DFT results

Formula, Space group, Method, Remark, Result
hexagonal Ti4ZnSiN2, P-6m2, r²SCAN, -, single-crystal elastic constant C11 303 GPa; single-crystal elastic constant C12 90.2 GPa; single-crystal elastic constant C13 111 GPa; single-crystal elastic constant C33 295 GPa; single-crystal elastic constant C44 114 GPa
tetragonal scandium zirconium titanium antimonide ScZrTi2Sb2, I4mm, r²SCAN, -, electronic DOS at the Fermi energy 0.45 per eV per atom
orthorhombic Ca-Mg compound Ca2Mg, Cmcm, r²SCAN, -, real part of the dielectric constant at a wavelength of 633 nm -6.8; imaginary part of the dielectric function at 633 nm 7.9
monoclinic copper gold fluoride Cu2AuF6, C2/c, r²SCAN, -, closest Cu–F contact distance 1.86 Å; closest Au–F contact distance 2.09 Å
Ba3Cu2O6, I4/mmm, r²SCAN, -, mean Cu spin magnetic moment including the spin polarization it induces 1.51 μB
trigonal RbK2AmV2O8, P-3m1, r²SCAN, -, Bader partial charge averaged over Rb sites 0.89 e; Bader partial charge averaged over K sites 0.86 e; Bader partial charge averaged over Am sites 2.17 e; Bader partial charge averaged over V sites 2.23 e; Bader partial charge averaged over O sites -1.16 e
monoclinic La6P3OS2, C2/m, r2SCAN+rVV10, "metallic, and in good metals electrons carry most of the heat", bulk/shear modulus ratio 1.78; speed of longitudinal sound waves 5.17 km/s; sound velocity vT (shear mode) 2.93 km/s; Debye-averaged speed of sound 3.26 km/s; Debye temperature (ΘD) 332 K; minimum lattice thermal conductivity 0.72 W m⁻¹ K⁻¹
HfNiRhAl, F-43m, r²SCAN, -, shear modulus of elasticity 60.4 GPa; E 164 GPa; transverse contraction ratio 0.35; theoretical density 10.4 g/cm3; bulk modulus B 186 GPa; universal elastic anisotropy index 1.1
CsRbNpO4, I4mm, r²SCAN, -, volume per atom 19.7 A^3/atom
monoclinic Sb2XeF12, P21, r2SCAN+rVV10, -, Sb 5s orbital occupancy per atom 0.6; mean energy of the filled antimony 5s states measured from the valence band edge -7.56 eV; Sb 5p orbital occupancy per atom 0.8; mean energy of the filled antimony 5p states measured from the valence band edge -4.18 eV; Xe 5p orbital occupancy per atom 4.6; mean energy of the filled xenon 5p states measured from the valence band edge -1.53 eV
monoclinic C15H8ClN2O3Re, C2/m, r2SCAN+rVV10, -, Bader volume averaged over N sites 12.1 Å3; Bader volume averaged over H sites 6.4 Å3; Bader volume averaged over Re sites 13.7 Å3; Bader volume averaged over C sites 10.2 Å3; Bader volume averaged over O sites 18.7 Å3; Bader volume averaged over Cl sites 35.7 Å3
monoclinic copper scandium tungsten oxide CuScW2O8, C2/c, r²SCAN, -, principal component of the electric field gradient at the copper site -0.91 ×10²¹ V/m²; electric field gradient asymmetry η at the copper nucleus 0.34; absolute value of eQV_zz/h at the copper nucleus 4.82 MHz; position of the highest-frequency peak in the copper NQR spectrum 2.46 MHz; principal component of the electric field gradient at the scandium site 1.97 ×10²¹ V/m²; electric field gradient asymmetry η at the scandium nucleus 0.48